{"formula": "amorphous ZrF4", "case": "reaction Zr* + 4 F* + CH4(g) → Zr vacancy + ZrF3(CH3)(g) + HF(g) at a top Zr atom (originally bonded to 6 F), 1.39 nm² cell", "xc": "HSE06-D3(BJ)//r2SCAN+rVV10", "remark": "r2SCAN+rVV10 missed its lab check on which materials etch; one site of one small amorphous model", "overall reaction energy, normalized per atom removed [eV]": 4.99}
{"formula": "fluorinated m-HfO2(-111), F areal density 18.3 × 10¹⁴ cm⁻²", "case": "reaction Hf* + 4 F* + 4 NH3(g) → Hf vacancy + Hf(NH2)4(g) + 4 HF(g) at a top Hf atom (originally bonded to already come out onto the surface, 6.3 Å from its site, and has 6 F), rebuilt surface structure, A_cell = 1.31 nm²", "xc": "r2SCAN+rVV10", "remark": "this method missed its lab check on which materials etch; the surface has many rebuilt forms, and lower ones may exist; the surface is metastable, as it has a lower form", "overall reaction energy, normalized per atom removed [eV]": 7.90}
{"formula": "HfF4 in amorphous form", "case": "reaction Hf* + 4 F* + 4 SiBr4(g) → Hf vacancy + HfBr4(g) + 4 SiFBr3(g) at a top Hf atom (originally bonded to 6 F), surface unit cell of 1.39 nm²", "xc": "rev-vdW-DF2//r2SCAN+rVV10", "remark": "r2SCAN+rVV10 missed its lab check on which materials etch; one site of one small amorphous model", "overall reaction energy, normalized per atom removed [eV]": 1.18}
{"formula": "α-Al2O3(0001) slab with a fluorinated surface holding 10.2 F per nm²", "case": "reaction Al* + 3 F* + NH3(g) → Al vacancy + AlF3(NH3)(g) at a top Al atom (originally bonded to 3 F and 3 O), rebuilt surface structure, A_cell = 1.37 nm²", "xc": "rev-vdW-DF2//r2SCAN+rVV10", "remark": "not checked against measurements; the starting site has a lower form; the surface has many rebuilt forms, and lower ones may exist", "overall reaction energy, normalized per atom removed [eV]": 2.32}
{"formula": "amorphous AlF3", "case": "reaction Al* + 3 F* + 2 Ga(NMe2)3(g) → Al vacancy + AlF(NMe2)2(g) + 2 GaF(NMe2)2(g) at a top Al atom (originally bonded to 5 F), 1.39 nm² cell", "xc": "r2SCAN+rVV10", "remark": "this method missed its lab check on which materials etch; one site of one small amorphous model", "overall reaction energy, normalized per atom removed [eV]": 4.93}
{"formula": "MnCl2(10-14) facet", "case": "reaction Mn* + 2 Cl* + CO(g) → Mn vacancy + MnCl2(CO)(g) at a top Mn atom (originally bonded to 5 Cl), surface unit cell of 1.58 nm²", "xc": "HSE06-D3(BJ)//r2SCAN+rVV10", "remark": "not checked against measurements", "overall reaction energy, normalized per atom removed [eV]": 2.67}
{"formula": "CuCl2 (bulk)", "sg": "C2/m", "case": "etch reaction CuCl2(s) + 2 HCOOH(g) → Cu(HCOO)2(g) + 2 HCl(g)", "xc": "r2SCAN+rVV10", "overall reaction energy, normalized per atom removed [eV]": 2.16}
{"formula": "six-coordinated surface site of GaF3(01-12)", "case": "reaction Ga* + 3 F* + 2 SiCl4(g) → Ga vacancy + GaFCl2(g) + 2 SiFCl3(g) at a top Ga atom (originally bonded to 6 F), surface unit cell of 2.01 nm²", "xc": "RPBE//r2SCAN+rVV10", "remark": "r2SCAN+rVV10 missed its lab check on which materials etch", "overall reaction energy, normalized per atom removed [eV]": 0.38}
{"formula": "HfF4 (bulk)", "sg": "C2/c", "case": "etch reaction HfF4(s) + 2 H(Me2amd)(g) → HfF2(Me2amd)2(g) + 2 HF(g) (Me2amd = N,N'-dimethylacetamidinate)", "xc": "ωB97M-V//r2SCAN+rVV10", "remark": "only r2SCAN+rVV10 has a lab check's verdict", "overall reaction energy, normalized per atom removed [eV]": 3.30}
{"formula": "bulk CoCl2", "sg": "R-3m", "case": "etch reaction CoCl2(s) + HCOOH(g) → CoCl(HCOO)(g) + HCl(g)", "xc": "RPBE//r2SCAN+rVV10", "remark": "only r2SCAN+rVV10 has a lab check's verdict", "overall reaction energy, normalized per atom removed [eV]": 1.17}
{"formula": "LaF3 (bulk)", "sg": "P-3c1", "case": "etch reaction LaF3(s) + CO(g) → LaF3(CO)(g)", "xc": "ωB97M-V//r2SCAN+rVV10", "remark": "only r2SCAN+rVV10 has a lab check's verdict", "overall reaction energy, normalized per atom removed [eV]": 4.41}
{"formula": "MgF2 (bulk)", "sg": "P42/mnm", "case": "etch reaction MgF2(s) + CH4(g) → MgF(CH3)(g) + HF(g)", "xc": "r2SCAN+rVV10", "overall reaction energy, normalized per atom removed [eV]": 6.42}